At the LDA level, MnS2 (R-3m) shows a magnetic moment per atom of 0.92 μB per atom.

At the r2SCAN level, Ba4BiITe2 (I4/mmm) shows a calculated direct band gap of 0.872 eV.

At the evGW0@PBEsol level, orthorhombic-I O2Zr (-0.8% biaxial strain in the (001) plane) shows a calculated E_gap of 5.61 eV. In experiments on unstrained O2Zr (phase not stated), the band gap is 5.8 eV (indirect).

According to PET-OMat-S (machine-learned potential), CrNSc3 (Pm-3m) (remark: not the ground state) has a Hill-averaged shear modulus GH of 57.19 GPa, a Young's modulus (Voigt–Reuss–Hill average) of 149.1 GPa, a single-crystal elastic constant C11 of 188.5 GPa, a single-crystal elastic constant C12 of 95.85 GPa, a single-crystal elastic constant C44 of 65.86 GPa and an isotropic Poisson ratio (VRH) of 0.304.

According to LAK, Se2Si (Ibam) (at 2 GPa) has a calculated direct band gap of 2.450 eV.

At the PBE+U level, Co4EuIr4Rh4 (I4/mmm) shows an enthalpy of formation of 0.13 eV/atom.

At the PBEsol level, GdHS (P4/nmm) (at 6 GPa) shows an a of 3.718 Å, a lattice parameter c of 6.212 Å, a mass density of 7.362 g/cc, an average nearest-neighbor distance of 2.433 Å, a min. S–1NN distance of 2.744 Å and a maximum first-shell S–neighbour separation r_max of 2.805 Å.

According to PBEsol+DMFT, CoPt6Rh2Sc3 (C2/m) (-3.6% biaxial strain in the (001) plane) has a calculated E_gap of 0.00 eV.

At the rev-vdW-DF2 level, Br2H2OSZr2 (Pm) (+2.4% shear strain between [100] and [010]) shows a median photon energy hν for optical transitions of 5.376 eV, a strain energy of 2.094 meV per atom and a τ of 1.635 GPa.

At the r2SCAN level, Al5Pt3Ti (Imm2) (+3% uniaxial strain along [100], other dimensions held) (remark: doubtful) shows a strain energy of 10.31 meV per atom.

At the AM05 level, NbNi2Zn3 (P4/mmm) shows an electronic density of states near the Fermi level (within about 0.2 eV) of 0.523 states/eV per atom.

According to HSE06, AgCo4Fe (Pmm2) has a magnetic moment per atom of 1.79 μB per atom.